Computed values

YbAl2Si2 in No. 164, (11-20) slab, t_film = 8.3 Å | GGA-PBEsol | computed band gap: 0.00 eV
Mg2SnSiAs4 in No. 82 | LDA | computed band gap: 1.09 eV
Ru2PtCoAl4 in No. 123 | HSE | computed band gap: 0.00 eV
UWC2 in No. 62 | PBEsol+SOC | computed band gap: 0.00 eV